According to DFT-PBEsol, the band of the bend of SiH bonded to three Si (2 modes per cell) at the reacting site after the step Si2H6(g) → Si2H5* + H* (at two bonded surface atoms (bare Si and bare Si)) on otherwise H-terminated Si(110) (cell area 1.3 nm²) (remark: not checked against measurements; the product may have lower forms; rough, from few k-points) has an integrated IR absorption intensity per cell, summed over both in-plane polarisations of 540 km/mol.